Relaxed structures from a DFT study of Ni(tmeda)Cl adsorbed on Al-terminated NiAl(100)

They can include metastable forms and reference structures, such as a clean host or a free molecule. Learned potentials proposed many of the starting structures, and made any amorphous part.

A slab (Al72C6ClH16N2Ni55), relaxed in rev-vdW-DF2 with the first 72 atoms held:
152
Lattice="12.2214 0 0 0 12.2214 0 0 0 27.5" pbc="T T F"
Al 2.037 0 6
Al 6.111 0 6
Al 10.184 0 6
Al 0 2.037 6
Al 4.074 2.037 6
Al 8.148 2.037 6
Al 2.037 4.074 6
Al 6.111 4.074 6
Al 10.184 4.074 6
Al 0 6.111 6
Al 4.074 6.111 6
Al 8.148 6.111 6
Al 2.037 8.148 6
Al 6.111 8.148 6
Al 10.184 8.148 6
Al 0 10.184 6
Al 4.074 10.184 6
Al 8.148 10.184 6
Ni 0 0 7.44
Ni 4.074 0 7.44
Ni 8.148 0 7.44
Ni 2.037 2.037 7.44
Ni 6.111 2.037 7.44
Ni 10.184 2.037 7.44
Ni 0 4.074 7.44
Ni 4.074 4.074 7.44
Ni 8.148 4.074 7.44
Ni 2.037 6.111 7.44
Ni 6.111 6.111 7.44
Ni 10.184 6.111 7.44
Ni 0 8.148 7.44
Ni 4.074 8.148 7.44
Ni 8.148 8.148 7.44
Ni 2.037 10.184 7.44
Ni 6.111 10.184 7.44
Ni 10.184 10.184 7.44
Al 2.037 0 8.881
Al 6.111 0 8.881
Al 10.184 0 8.881
Al 0 2.037 8.881
Al 4.074 2.037 8.881
Al 8.148 2.037 8.881
Al 2.037 4.074 8.881
Al 6.111 4.074 8.881
Al 10.184 4.074 8.881
Al 0 6.111 8.881
Al 4.074 6.111 8.881
Al 8.148 6.111 8.881
Al 2.037 8.148 8.881
Al 6.111 8.148 8.881
Al 10.184 8.148 8.881
Al 0 10.184 8.881
Al 4.074 10.184 8.881
Al 8.148 10.184 8.881
Ni 0 0 10.321
Ni 4.074 0 10.321
Ni 8.148 0 10.321
Ni 2.037 2.037 10.321
Ni 6.111 2.037 10.321
Ni 10.184 2.037 10.321
Ni 0 4.074 10.321
Ni 4.074 4.074 10.321
Ni 8.148 4.074 10.321
Ni 2.037 6.111 10.321
Ni 6.111 6.111 10.321
Ni 10.184 6.111 10.321
Ni 0 8.148 10.321
Ni 4.074 8.148 10.321
Ni 8.148 8.148 10.321
Ni 2.037 10.184 10.321
Ni 6.111 10.184 10.321
Ni 10.184 10.184 10.321
Al 6.095 8.156 11.744
Al 2.039 0.016 11.765
Al 6.112 0.002 11.786
Al 4.077 2.03 11.78
Al 8.15 2.028 11.793
Al 0.001 2.051 11.805
Al 2.039 4.085 11.789
Al 6.111 4.062 11.753
Al 10.198 4.079 11.795
Al 4.046 6.114 11.766
Al 8.182 6.107 11.772
Al 12.217 6.12 11.806
Al 2.015 8.13 11.782
Al 10.193 8.14 11.804
Al 4.085 10.197 11.759
Al 8.149 10.186 11.776
Al 12.208 10.163 11.784
Al 10.187 12.217 11.769
Ni 2.056 10.208 13.115
Ni 2.03 2.015 13.228
Ni 4.114 4.088 13.196
Ni 8.122 4.088 13.182
Ni 6.107 6.118 13.158
Ni 4.081 8.149 13.213
Ni 8.085 8.123 13.166
Ni 6.083 10.172 13.241
Ni 4.084 0.005 13.303
Ni 6.109 2.036 13.269
Ni 10.197 1.977 13.26
Ni 0.031 4.129 13.286
Ni 10.194 10.245 13.29
Ni 8.163 12.203 13.266
Ni 12.214 12.215 13.273
Ni 2.014 6.131 13.371
Ni 10.237 6.107 13.443
Ni 12.196 8.077 13.384
Al 4.073 2.066 14.638
Al 2.102 4.027 14.616
Al 10.148 4.013 14.576
Al 6.125 4.105 14.633
Al 4.114 6.107 14.604
Al 8.097 6.11 14.636
Al 6.099 8.126 14.626
Al 2.078 8.246 14.593
Al 10.078 8.218 14.603
Al 8.102 10.146 14.612
Al 0.069 10.173 14.607
Al 4.045 10.178 14.636
Al 2.021 12.196 14.636
Al 6.142 12.211 14.642
Al 10.183 0 14.693
Al 0.034 2.064 14.716
Al 8.128 2.058 14.673
Al 0.033 6.085 14.82
Ni 10.179 2.163 15.996
H 0.072 3.988 16.97
H 9.815 5.045 16.974
N 0.074 6.101 17.046
Cl 10.142 12.111 16.958
H 2.119 5.515 17.146
H 1.848 7.279 17.083
H 10.433 7.128 17.272
H 11.883 8.164 17.251
H 7.972 3.643 17.498
C 1.473 6.331 17.498
C 11.885 4.776 17.628
C 11.476 7.207 17.608
N 10.003 3.142 17.847
C 10.382 4.582 17.8
H 8.241 2.029 18.218
C 8.569 3.076 18.225
H 11.84 2.357 18.588
H 0.157 4.685 18.612
H 1.5 6.381 18.601
H 10.043 5.062 18.741
H 11.514 7.185 18.712
C 10.793 2.457 18.899
H 10.386 1.452 19.052
H 8.421 3.506 19.236
H 10.733 3.022 19.849

A slab (Al72C6ClH16N2Ni55), relaxed in rev-vdW-DF2 with the first 72 atoms held:
152
Lattice="12.2214 0 0 0 12.2214 0 0 0 27.5" pbc="T T F"
Al 2.037 0 6
Al 6.111 0 6
Al 10.184 0 6
Al 0 2.037 6
Al 4.074 2.037 6
Al 8.148 2.037 6
Al 2.037 4.074 6
Al 6.111 4.074 6
Al 10.184 4.074 6
Al 0 6.111 6
Al 4.074 6.111 6
Al 8.148 6.111 6
Al 2.037 8.148 6
Al 6.111 8.148 6
Al 10.184 8.148 6
Al 0 10.184 6
Al 4.074 10.184 6
Al 8.148 10.184 6
Ni 0 0 7.44
Ni 4.074 0 7.44
Ni 8.148 0 7.44
Ni 2.037 2.037 7.44
Ni 6.111 2.037 7.44
Ni 10.184 2.037 7.44
Ni 0 4.074 7.44
Ni 4.074 4.074 7.44
Ni 8.148 4.074 7.44
Ni 2.037 6.111 7.44
Ni 6.111 6.111 7.44
Ni 10.184 6.111 7.44
Ni 0 8.148 7.44
Ni 4.074 8.148 7.44
Ni 8.148 8.148 7.44
Ni 2.037 10.184 7.44
Ni 6.111 10.184 7.44
Ni 10.184 10.184 7.44
Al 2.037 0 8.881
Al 6.111 0 8.881
Al 10.184 0 8.881
Al 0 2.037 8.881
Al 4.074 2.037 8.881
Al 8.148 2.037 8.881
Al 2.037 4.074 8.881
Al 6.111 4.074 8.881
Al 10.184 4.074 8.881
Al 0 6.111 8.881
Al 4.074 6.111 8.881
Al 8.148 6.111 8.881
Al 2.037 8.148 8.881
Al 6.111 8.148 8.881
Al 10.184 8.148 8.881
Al 0 10.184 8.881
Al 4.074 10.184 8.881
Al 8.148 10.184 8.881
Ni 0 0 10.321
Ni 4.074 0 10.321
Ni 8.148 0 10.321
Ni 2.037 2.037 10.321
Ni 6.111 2.037 10.321
Ni 10.184 2.037 10.321
Ni 0 4.074 10.321
Ni 4.074 4.074 10.321
Ni 8.148 4.074 10.321
Ni 2.037 6.111 10.321
Ni 6.111 6.111 10.321
Ni 10.184 6.111 10.321
Ni 0 8.148 10.321
Ni 4.074 8.148 10.321
Ni 8.148 8.148 10.321
Ni 2.037 10.184 10.321
Ni 6.111 10.184 10.321
Ni 10.184 10.184 10.321
Al 6.109 0.004 11.777
Al 10.174 0.009 11.758
Al 4.08 2.041 11.784
Al 8.143 2.028 11.771
Al 12.214 2.068 11.791
Al 2.034 4.082 11.795
Al 6.117 4.066 11.786
Al 10.203 4.082 11.809
Al 0.018 6.111 11.805
Al 4.042 6.101 11.776
Al 8.172 6.107 11.786
Al 2.016 8.128 11.783
Al 10.188 8.142 11.788
Al 6.124 8.157 11.757
Al 0.004 10.162 11.767
Al 4.073 10.196 11.758
Al 8.137 10.187 11.784
Al 2.037 12.214 11.75
Ni 4.072 8.159 13.12
Ni 2.031 1.983 13.21
Ni 8.132 4.023 13.245
Ni 4.129 4.092 13.247
Ni 6.096 6.128 13.167
Ni 2.027 10.184 13.217
Ni 6.097 10.182 13.246
Ni 10.192 10.209 13.153
Ni 0.008 12.217 13.188
Ni 4.046 12.208 13.23
Ni 8.131 0.03 13.306
Ni 6.125 2.033 13.281
Ni 10.16 2.003 13.252
Ni 10.253 6.145 13.297
Ni 8.108 8.141 13.307
Ni 0.026 4.146 13.386
Ni 2.001 6.107 13.404
Ni 0.031 8.125 13.35
Al 4.089 2.026 14.64
Al 12.205 2.019 14.634
Al 2.112 3.985 14.577
Al 10.172 4.053 14.624
Al 8.134 6.088 14.578
Al 4.117 6.159 14.64
Al 6.042 8.145 14.628
Al 2.123 8.194 14.635
Al 10.161 8.231 14.606
Al 4.059 10.163 14.63
Al 8.159 10.208 14.639
Al 12.206 10.207 14.621
Al 2.021 12.209 14.628
Al 6.058 12.202 14.613
Al 10.218 12.188 14.61
Al 8.143 2.038 14.688
Al 6.106 4.122 14.733
Al 12.193 6.149 14.824
Ni 8.202 4.225 16.003
Cl 8.138 1.956 16.948
H 9.674 6.77 16.858
H 2.122 5.845 17.043
H 10.939 4.42 17.104
N 0.011 6.091 17.076
H 1.183 4.318 17.156
H 7.34 6.906 17.272
H 1.022 7.937 17.293
H 11.474 8.075 17.318
C 1.241 5.365 17.491
C 11.084 5.346 17.692
C 0.098 7.459 17.651
N 8.574 5.259 17.816
C 9.778 6.13 17.752
H 6.485 5.537 18.023
C 7.402 6.138 18.057
H 1.331 5.384 18.592
H 9.776 6.796 18.64
H 11.395 5.053 18.711
H 9.489 3.612 18.811
H 0.12 7.403 18.754
C 8.686 4.34 18.972
H 7.492 6.636 19.043
H 7.747 3.786 19.081
H 8.88 4.918 19.897

A slab (Al72C6ClH16N2Ni55), relaxed in rev-vdW-DF2 with the first 72 atoms held:
152
Lattice="12.2214 0 0 0 12.2214 0 0 0 27.5" pbc="T T F"
Al 2.037 0 6
Al 6.111 0 6
Al 10.184 0 6
Al 0 2.037 6
Al 4.074 2.037 6
Al 8.148 2.037 6
Al 2.037 4.074 6
Al 6.111 4.074 6
Al 10.184 4.074 6
Al 0 6.111 6
Al 4.074 6.111 6
Al 8.148 6.111 6
Al 2.037 8.148 6
Al 6.111 8.148 6
Al 10.184 8.148 6
Al 0 10.184 6
Al 4.074 10.184 6
Al 8.148 10.184 6
Ni 0 0 7.44
Ni 4.074 0 7.44
Ni 8.148 0 7.44
Ni 2.037 2.037 7.44
Ni 6.111 2.037 7.44
Ni 10.184 2.037 7.44
Ni 0 4.074 7.44
Ni 4.074 4.074 7.44
Ni 8.148 4.074 7.44
Ni 2.037 6.111 7.44
Ni 6.111 6.111 7.44
Ni 10.184 6.111 7.44
Ni 0 8.148 7.44
Ni 4.074 8.148 7.44
Ni 8.148 8.148 7.44
Ni 2.037 10.184 7.44
Ni 6.111 10.184 7.44
Ni 10.184 10.184 7.44
Al 2.037 0 8.881
Al 6.111 0 8.881
Al 10.184 0 8.881
Al 0 2.037 8.881
Al 4.074 2.037 8.881
Al 8.148 2.037 8.881
Al 2.037 4.074 8.881
Al 6.111 4.074 8.881
Al 10.184 4.074 8.881
Al 0 6.111 8.881
Al 4.074 6.111 8.881
Al 8.148 6.111 8.881
Al 2.037 8.148 8.881
Al 6.111 8.148 8.881
Al 10.184 8.148 8.881
Al 0 10.184 8.881
Al 4.074 10.184 8.881
Al 8.148 10.184 8.881
Ni 0 0 10.321
Ni 4.074 0 10.321
Ni 8.148 0 10.321
Ni 2.037 2.037 10.321
Ni 6.111 2.037 10.321
Ni 10.184 2.037 10.321
Ni 0 4.074 10.321
Ni 4.074 4.074 10.321
Ni 8.148 4.074 10.321
Ni 2.037 6.111 10.321
Ni 6.111 6.111 10.321
Ni 10.184 6.111 10.321
Ni 0 8.148 10.321
Ni 4.074 8.148 10.321
Ni 8.148 8.148 10.321
Ni 2.037 10.184 10.321
Ni 6.111 10.184 10.321
Ni 10.184 10.184 10.321
Al 0.022 2.039 11.748
Al 2.066 0 11.772
Al 6.12 0.004 11.807
Al 4.095 2.016 11.781
Al 8.146 2.025 11.79
Al 2.026 4.083 11.755
Al 6.12 4.051 11.777
Al 10.184 4.077 11.772
Al 4.066 6.125 11.767
Al 8.145 6.107 11.762
Al 12.217 6.118 11.783
Al 2.023 8.142 11.785
Al 10.186 8.14 11.793
Al 6.104 8.169 11.791
Al 0.002 10.174 11.758
Al 4.079 10.197 11.8
Al 8.128 10.194 11.808
Al 10.159 12.216 11.775
Ni 4.047 4.085 13.113
Ni 0.017 0.003 13.197
Ni 2.045 2.036 13.216
Ni 10.265 2.008 13.171
Ni 0.034 4.066 13.227
Ni 4.065 8.126 13.234
Ni 8.145 8.1 13.23
Ni 1.998 10.199 13.207
Ni 10.201 10.188 13.164
Ni 6.134 1.977 13.35
Ni 8.133 4.137 13.281
Ni 2.009 6.107 13.294
Ni 6.112 6.1 13.251
Ni 10.162 6.114 13.264
Ni 12.194 8.148 13.31
Ni 6.098 10.254 13.337
Ni 4.111 0.03 13.359
Ni 8.101 12.196 13.453
Al 8.257 2.105 14.543
Al 0.025 2.028 14.627
Al 4.044 2.128 14.623
Al 10.231 4.042 14.584
Al 2.063 4.064 14.639
Al 6.035 4.069 14.601
Al 4.073 6.073 14.63
Al 12.178 6.093 14.639
Al 2.037 8.168 14.638
Al 6.083 8.151 14.618
Al 4.01 10.154 14.628
Al 12.197 10.21 14.631
Al 2.029 12.22 14.624
Al 10.231 12.209 14.636
Al 8.14 6.106 14.671
Al 10.16 8.193 14.734
Al 8.215 10.114 14.651
Al 6.088 0.008 14.827
Ni 8.022 8.209 16.03
Cl 8.514 5.926 16.916
H 5.549 9.862 16.929
H 6.446 2.284 16.984
H 7.922 11.116 17.01
N 6.237 0.169 17.056
H 7.993 1.371 17.074
H 4.394 1.166 17.329
C 6.951 1.417 17.431
H 4.264 11.618 17.365
H 5.293 7.6 17.549
C 7.032 11.265 17.65
C 4.886 0.246 17.676
N 7.056 8.742 17.846
C 6.237 9.979 17.786
H 6.636 6.711 18.314
C 6.116 7.672 18.274
H 6.962 1.523 18.53
H 8.867 9.613 18.541
H 7.39 11.596 18.642
H 5.619 10.028 18.705
H 4.976 0.273 18.777
C 8.13 8.866 18.86
H 8.638 7.899 18.952
H 5.702 7.916 19.271
H 7.707 9.151 19.844
